Simulation summary

## Mg (R-3m), (0001) surface, 13.0 Å film
EAM (force field) results
surface energy σ: 0.35 J/m^2
experimental value: Mg (P63/mmc): mean surface energy = 0.79 J/m²

## tetragonal hafnium(IV) oxide, (100) surface, 8.8 Å thick film
PET-OMat-S (machine-learned potential) results
surface energy σ: 1.47 J/m^2

## tetragonal WSi2 (I4/mmm), (001) surface, 7.8 Å film
AM05 results
remark: doubtful: it includes the strain energy of another functional's geometry
surface energy σ: 2.90 J/m^2

## PdNiGeSi (Pmn21), (100) surface, 8.4 Å film
MACE-MPA-0 (machine-learned potential) results
surface energy σ: 1.32 J/m^2

## trigonal Zn₂STe (P3m1), (112̄0) surface, 8.1 Å thick film
PET-OMat-S (machine-learned potential) results
surface energy σ: 0.12 J/m^2

## tetragonal HfNi₂Si₂ (I4/mmm), (100) surface, 3.7 Å thick film
DFT-PBEsol results
surface energy σ: 2.31 J/m^2

## MoIr (R-3m), (10-10) surface, 6.3 Å film
DFT-PBEsol results
surface energy σ: 3.12 J/m^2

## trigonal SnSi₅C₆ (P31m), (101̄0) surface, 14.3 Å thick film
PBE+D3(BJ) results
remark: doubtful: it includes the strain energy of another functional's geometry
surface energy σ: 2.74 J/m^2

## trigonal BaCd₂P₂ (P3̄m1), (112̄0) surface, 8.9 Å thick film
DFT-PBE results
surface energy σ: 0.56 J/m^2

## monoclinic Si₃C₂Ge (C2), (100) surface, 10.2 Å thick film
DFT (LDA) results
remark: doubtful: it includes the strain energy of another functional's geometry
surface energy σ: 1.20 J/m^2

## BaFe2P2O8 (P-1), (100) surface, 4.0 Å film
vdW-DF-C09 results
remark: doubtful: it includes the strain energy of another functional's geometry
surface energy σ: 0.83 J/m^2

## tetragonal YNi₂Si₂ (I4/mmm), (100) surface, 7.9 Å thick film
LDA (VWN) results
remark: doubtful: it includes the strain energy of another functional's geometry
surface energy σ: 2.11 J/m^2

## tetragonal In₃Al₂P₅ (I4̄m2), (100) surface, 8.1 Å thick film
DFT-PBE results
remark: doubtful: it includes the strain energy of another functional's geometry
surface energy σ: 0.67 J/m^2

## tetragonal MoCrAl (I4mm), (110) surface, 8.7 Å thick film
DFT-PBE results
remark: doubtful: it includes the strain energy of another functional's geometry
surface energy σ: 2.18 J/m^2

## orthorhombic hafnium zirconate (Pmmn), (010) surface, 8.9 Å thick film
MACE-MPA-0 (machine-learned potential) results
surface energy σ: 1.34 J/m^2

## NaSnN (P63mc), (11-20) surface, 6.6 Å film
DFT-r2SCAN results
remark: doubtful: it includes the strain energy of another functional's geometry
surface energy σ: 0.88 J/m^2